{"compound": "La2IrAgIn", "space_group": "P2_1/m", "method": "r²SCAN", "lanthanum 5d occupation number per atom": 2.1, "occupied La 5d band center relative to the Fermi level [eV]": -2.26, "lanthanum 4f occupation number per atom": 0.2, "occupied La 4f band center relative to the Fermi level [eV]": -1.89, "iridium 5d occupation number per atom": 8.0, "occupied Ir 5d band center relative to the Fermi level [eV]": -2.63}
{"compound": "Sc6Ge2TeS3", "space_group": "C2/m", "method": "r²SCAN", "tellurium 5s occupation number per atom": 1.7, "occupied Te 5s band center relative to the Fermi level [eV]": -12.62, "tellurium 5p occupation number per atom": 4.6, "occupied Te 5p band center relative to the Fermi level [eV]": -4.17, "sulfur 3p occupation number per atom": 4.8, "occupied S 3p band center relative to the Fermi level [eV]": -5.11}
{"compound": "ScAu", "space_group": "Pnma", "method": "r²SCAN", "scandium 3d occupation number per atom": 1.9, "occupied Sc 3d band center relative to the Fermi level [eV]": -2.17, "gold 5d occupation number per atom": 9.6, "occupied Au 5d band center relative to the Fermi level [eV]": -5.27}
{"compound": "Sc2RuPtGa4", "space_group": "Amm2", "method": "r²SCAN", "gallium 4s occupation number per atom": 1.1, "occupied Ga 4s band center relative to the Fermi level [eV]": -6.93, "gallium 4p occupation number per atom": 2.3, "occupied Ga 4p band center relative to the Fermi level [eV]": -3.32}
{"compound": "La3Y2Se6", "space_group": "R-3m", "method": "r²SCAN+rVV10", "lanthanum 5d occupation number per atom": 2.1, "lanthanum 4f occupation number per atom": 0.2, "occupied La 4f band center relative to the Fermi level [eV]": -2.40, "yttrium 4d occupation number per atom": 1.8, "selenium 4p occupation number per atom": 4.5, "occupied Se 4p band center relative to the Fermi level [eV]": -3.93}
{"compound": "SrGaAl", "space_group": "P-6m2", "method": "r²SCAN", "gallium 4s occupation number per atom": 1.2, "occupied Ga 4s band center relative to the Fermi level [eV]": -6.43, "gallium 4p occupation number per atom": 2.8, "occupied Ga 4p band center relative to the Fermi level [eV]": -1.86, "aluminum 3p occupation number per atom": 2.5, "occupied Al 3p band center relative to the Fermi level [eV]": -2.08}
{"compound": "Ba5Bi2O2", "space_group": "C2/m", "method": "r²SCAN+rVV10", "oxygen 2p occupation number per atom": 5.3, "O 2p-band center vs. VBM (occupied states) [eV]": -2.75}
{"compound": "Fr2U3S6", "space_group": "C2/m", "method": "r²SCAN+rVV10", "uranium 6d occupation number per atom": 2.1, "uranium 5f occupation number per atom": 3.0, "occupied U 5f band center relative to the Fermi level [eV]": -0.85, "sulfur 3p occupation number per atom": 4.6, "occupied S 3p band center relative to the Fermi level [eV]": -3.68}
{"compound": "SrCu2Zn2", "space_group": "I4/mmm", "method": "r²SCAN", "copper 3d occupation number per atom": 9.8, "occupied Cu 3d band center relative to the Fermi level [eV]": -3.09, "zinc 3d occupation number per atom": 10, "occupied Zn 3d band center relative to the Fermi level [eV]": -7.44}
{"compound": "C19H15N3O3", "space_group": "P-1", "method": "r²SCAN+rVV10", "carbon 2p occupation number per atom": 2.8, "C 2p-band center vs. VBM (occupied states) [eV]": -4.34, "hydrogen 1s occupation number per atom": 0.7, "H 1s-band center vs. VBM (occupied states) [eV]": -5.40, "oxygen 2p occupation number per atom": 4.5, "O 2p-band center vs. VBM (occupied states) [eV]": -2.98}
{"compound": "CaCu5-type LaCu5", "space_group": "P6/mmm", "method": "r²SCAN", "lanthanum 5d occupation number per atom": 2.5, "occupied La 5d band center relative to the Fermi level [eV]": -2.81, "lanthanum 4f occupation number per atom": 0.2, "occupied La 4f band center relative to the Fermi level [eV]": -2.55, "copper 3d occupation number per atom": 9.7, "occupied Cu 3d band center relative to the Fermi level [eV]": -3.22}
{"compound": "NiCo5Te8", "space_group": "F-43m", "method": "r²SCAN", "tellurium 5p occupation number per atom": 4.3, "occupied Te 5p band center relative to the Fermi level [eV]": -3.66}
{"compound": "Pd6In2Sb", "space_group": "P-62m", "method": "r²SCAN", "antimony 5s occupation number per atom": 1.5, "occupied Sb 5s band center relative to the Fermi level [eV]": -10.21, "antimony 5p occupation number per atom": 3.2, "occupied Sb 5p band center relative to the Fermi level [eV]": -4.51}
{"compound": "Hf2AlGe3", "space_group": "Amm2", "method": "r²SCAN", "hafnium 5d occupation number per atom": 3.3, "occupied Hf 5d band center relative to the Fermi level [eV]": -2.70, "aluminum 3p occupation number per atom": 2.0, "occupied Al 3p band center relative to the Fermi level [eV]": -4.05, "germanium 4s occupation number per atom": 1.3, "occupied Ge 4s band center relative to the Fermi level [eV]": -8.90}
{"compound": "YPt3Ga6", "space_group": "P2_1/m", "method": "r²SCAN", "gallium 4p occupation number per atom": 2.1, "occupied Ga 4p band center relative to the Fermi level [eV]": -3.96}
{"compound": "La2Ir3PdAl4", "space_group": "P-4m2", "method": "r²SCAN", "lanthanum 5d occupation number per atom": 2.0, "occupied La 5d band center relative to the Fermi level [eV]": -2.93, "lanthanum 4f occupation number per atom": 0.2, "occupied La 4f band center relative to the Fermi level [eV]": -2.15, "iridium 5d occupation number per atom": 8.2, "occupied Ir 5d band center relative to the Fermi level [eV]": -2.82}
{"compound": "Sc6CAs2", "space_group": "P2_1/c", "method": "r²SCAN", "scandium 3d occupation number per atom": 1.9, "occupied Sc 3d band center relative to the Fermi level [eV]": -1.86, "carbon 2p occupation number per atom": 3.5, "occupied C 2p band center relative to the Fermi level [eV]": -2.73, "arsenic 4s occupation number per atom": 1.6, "occupied As 4s band center relative to the Fermi level [eV]": -11.70}
{"compound": "V2CrIrN", "space_group": "P4/mmm", "method": "r²SCAN", "nitrogen 2p occupation number per atom": 4.1, "occupied N 2p band center relative to the Fermi level [eV]": -6.50}
{"compound": "Na3CrV2Se6", "space_group": "C2/m", "method": "r²SCAN", "chromium 3d occupation number per atom": 4.7, "Cr 3d-band center vs. VBM (occupied states) [eV]": -2.29, "vanadium 3d occupation number per atom": 3.6, "V 3d-band center vs. VBM (occupied states) [eV]": -1.71, "selenium 4p occupation number per atom": 4.9, "Se 4p-band center vs. VBM (occupied states) [eV]": -2.83}
{"compound": "FrMg4Sb3", "space_group": "P4/mmm", "method": "r²SCAN+rVV10", "antimony 5s occupation number per atom": 1.8, "Sb 5s-band center vs. VBM (occupied states) [eV]": -8.65, "antimony 5p occupation number per atom": 4.8, "Sb 5p-band center vs. VBM (occupied states) [eV]": -1.69}
{"compound": "InNb2F11", "space_group": "Ibam", "method": "r²SCAN", "indium 5s occupation number per atom": 1.9, "In 5s-band center vs. VBM (occupied states) [eV]": -0.39, "indium 5p occupation number per atom": 0.3, "In 5p-band center vs. VBM (occupied states) [eV]": -5.23, "niobium 4d occupation number per atom": 2.2, "Nb 4d-band center vs. VBM (occupied states) [eV]": -6.25}
{"compound": "TiPdZn6", "space_group": "P4/mmm", "method": "r²SCAN", "titanium 3d occupation number per atom": 3.5, "occupied Ti 3d band center relative to the Fermi level [eV]": -1.46, "palladium 4d occupation number per atom": 9.6, "occupied Pd 4d band center relative to the Fermi level [eV]": -3.70, "zinc 3d occupation number per atom": 10, "occupied Zn 3d band center relative to the Fermi level [eV]": -7.71}
{"compound": "PbYbCuSe3", "space_group": "Cmcm", "method": "r²SCAN", "lead 6s occupation number per atom": 1.9, "occupied Pb 6s band center relative to the Fermi level [eV]": -7.54, "lead 6p occupation number per atom": 1.4, "ytterbium 5d occupation number per atom": 2.0, "ytterbium 4f occupation number per atom": 13.4, "occupied Yb 4f band center relative to the Fermi level [eV]": -1.22}
{"compound": "ScTi2SnN", "space_group": "P4/mmm", "method": "r²SCAN", "scandium 3d occupation number per atom": 2.0, "occupied Sc 3d band center relative to the Fermi level [eV]": -2.51, "titanium 3d occupation number per atom": 2.8, "occupied Ti 3d band center relative to the Fermi level [eV]": -2.04, "tin 5s occupation number per atom": 1.4, "occupied Sn 5s band center relative to the Fermi level [eV]": -8.65}
{"compound": "YMg5Pt", "space_group": "Cmcm", "method": "r²SCAN", "yttrium 4d occupation number per atom": 2.5, "occupied Y 4d band center relative to the Fermi level [eV]": -2.05, "platinum 5d occupation number per atom": 9.3, "occupied Pt 5d band center relative to the Fermi level [eV]": -3.59}
{"compound": "LuAlSi", "space_group": "Cmcm", "method": "r²SCAN", "lutetium 5d occupation number per atom": 2.4, "occupied Lu 5d band center relative to the Fermi level [eV]": -2.76, "lutetium 4f occupation number per atom": 14, "occupied Lu 4f band center relative to the Fermi level [eV]": -4.83, "aluminum 3p occupation number per atom": 2.1, "occupied Al 3p band center relative to the Fermi level [eV]": -4.37}
{"compound": "LaCo2Al10", "space_group": "Cmcm", "method": "r²SCAN", "aluminum 3p occupation number per atom": 2.1, "occupied Al 3p band center relative to the Fermi level [eV]": -4.31}
{"compound": "CaHf2F11", "space_group": "Ibam", "method": "r²SCAN", "hafnium 5d occupation number per atom": 1.4, "occupied Hf 5d band center relative to the Fermi level [eV]": -2.80, "fluorine 2p occupation number per atom": 5.5, "occupied F 2p band center relative to the Fermi level [eV]": -1.54}
{"compound": "Fe2Pt2O7", "space_group": "Fd-3m", "method": "r²SCAN+U", "iron 3d occupation number per atom": 5.6, "Fe 3d-band center vs. VBM (occupied states) [eV]": -6.39, "platinum 5d occupation number per atom": 7.6, "Pt 5d-band center vs. VBM (occupied states) [eV]": -3.62, "oxygen 2p occupation number per atom": 5.0, "O 2p-band center vs. VBM (occupied states) [eV]": -3.75}
{"compound": "Na3PtSb2", "space_group": "Immm", "method": "r²SCAN+rVV10", "platinum 5d occupation number per atom": 9.2, "occupied Pt 5d band center relative to the Fermi level [eV]": -3.01, "antimony 5s occupation number per atom": 1.7, "occupied Sb 5s band center relative to the Fermi level [eV]": -9.13, "antimony 5p occupation number per atom": 4.0, "occupied Sb 5p band center relative to the Fermi level [eV]": -2.30}
{"compound": "potassium selenate tellurate", "space_group": "C2/c", "method": "r²SCAN", "tellurium 5p occupation number per atom": 1.4, "Te 5p-band center vs. VBM (occupied states) [eV]": -5.66, "selenium 4p occupation number per atom": 1.4, "Se 4p-band center vs. VBM (occupied states) [eV]": -4.72, "oxygen 2p occupation number per atom": 5.0, "O 2p-band center vs. VBM (occupied states) [eV]": -2.13}
{"compound": "Sr2Au6GaSn", "space_group": "Pmmn", "method": "r²SCAN", "gold 5d occupation number per atom": 9.7, "occupied Au 5d band center relative to the Fermi level [eV]": -4.74, "gallium 4s occupation number per atom": 1.4, "occupied Ga 4s band center relative to the Fermi level [eV]": -6.90, "gallium 4p occupation number per atom": 2.7, "occupied Ga 4p band center relative to the Fermi level [eV]": -3.31}